When ordered Ga₀.₂₅Al₀.₇₅N (P3m1) (20 GPa) is calculated with DFT-r2SCAN, the minimum optical phonon frequency ω_min at the Γ point (imaginary modes negative) is 137.0 cm⁻¹, the orientation-averaged phonon thermal conductivity at room temperature is 213.7 W/m-K, the 300 K lattice thermal conductivity (LTC) transverse to the c axis is 262.0 W/m-K, the lattice thermal conductivity κL along c at room temperature is 116.9 W/m-K and the orientation-averaged phonon thermal conductivity at room temperature for isotopically pure material is 225.2 W/m-K. We ran HSE12 on ordered Cd₀.₅Mg₀.₅S₀.₂₅Se₀.₇₅ (P3m1) and found that its minimum optical phonon frequency ω_min at the Γ point (imaginary modes negative) is 33.79 cm⁻¹. When ordered AlP₀.₅As₀.₅ (P3m1) is calculated with DFT-r2SCAN, the minimum optical phonon frequency ω_min at the Γ point (imaginary modes negative) is 50.83 cm⁻¹. When B₂PAs (P4̄m2) (+1.5% equibiaxial strain in (100)) is calculated with PET-OMat-S (machine-learned potential), the minimum optical phonon frequency ω_min at the Γ point (imaginary modes negative) is 252.2 cm⁻¹. When hcp Ni (P63/mmc) is calculated with ADP (force field), the minimum optical phonon frequency ω_min at the Γ point (imaginary modes negative) is 142.7 cm⁻¹. When ordered AgIn₀.₅Ga₀.₅SeTe (C2) (+1% equibiaxial strain in (001)) is calculated with DFT-r2SCAN, the minimum optical phonon frequency ω_min at the Γ point (imaginary modes negative) is 23.96 cm⁻¹. When K₂RbScI₆ (R3) is calculated with SevenNet-l3i5 (machine-learned potential), the minimum optical phonon frequency ω_min at the Γ point (imaginary modes negative) is 23.45 cm⁻¹. We ran optPBE-vdW on RbAg₃Te₂ (P3̄m1) (remark: doubtful: it relaxed to a cell whose proportions differ from the given one's by over 8%) and found that its minimum optical phonon frequency ω_min at the Γ point (imaginary modes negative) is 31.82 cm⁻¹. When BaAl₂O₄ (P6₃22) (-1.5% uniaxial strain parallel to [11̄00]) is calculated with DFT-HSE06, the minimum optical phonon frequency ω_min at the Γ point (imaginary modes negative) is 48.72 cm⁻¹. When La4N2S2Se (C2/m) is calculated with PET-OMat-S (machine-learned potential), the minimum optical phonon frequency ω_min at the Γ point (imaginary modes negative) is 76.63 cm⁻¹. When CuAg (Pmmn) is calculated with r2SCAN+SOC, the minimum optical phonon frequency ω_min at the Γ point (imaginary modes negative) is 70.48 cm⁻¹. When CuGa₃As₂Se₂ (P4̄m2) is calculated with rev-vdW-DF2, the minimum optical phonon frequency ω_min at the Γ point (imaginary modes negative) is 57.35 cm⁻¹. When MgCuPd₂ (P4/mmm) is calculated with DFT-r2SCAN, the minimum optical phonon frequency ω_min at the Γ point (imaginary modes negative) is 93.63 cm⁻¹. When KNaLiSb (R3m) is calculated with MACE-MPA-0 (machine-learned potential), the minimum optical phonon frequency ω_min at the Γ point (imaginary modes negative) is 83.88 cm⁻¹. When Be₂CuAlTe₄ (I4̄2m) (4.5 GPa) is calculated with PET-OMat-S (machine-learned potential), the minimum optical phonon frequency ω_min at the Γ point (imaginary modes negative) is 66.12 cm⁻¹. We ran DFT (LDA) on ordered Ta₀.₅Nb₀.₅ (Fd3̄m) and found that its minimum optical phonon frequency ω_min at the Γ point (imaginary modes negative) is 149.6 cm⁻¹.